DFT results

transition-state theory on rev-vdW-DF2//r2SCAN+rVV10 run on amorphous SiO2 with 4.1×10¹⁴ OH/cm², reaction PH2(tBu) → C4H10P* + H* (by P-H scission, with the H going to the surface's O, opening one of the surface's Si-O bonds; PH2(tBu) = (tert-butyl)phosphine), surface cell area 1.45 nm², p = 10 Pa (remark: this method missed its lab check on sticking probabilities; a lower path may exist; one patch of a glass that a learned potential made; the slab has a lower form; with estimated vibrations) finished: Arrhenius activation energy of the surface reaction starting from the adsorbed state at 250 °C = 2.36 eV, log10(k/s⁻¹) from the adsorbed state at 250 °C = -11.6, log10 kr (reverse reaction, kr in s⁻¹) at 250 °C = 2.9, log10 of the site-normalised forward rate (s⁻¹) at 250 °C, reverse step neglected = -17.2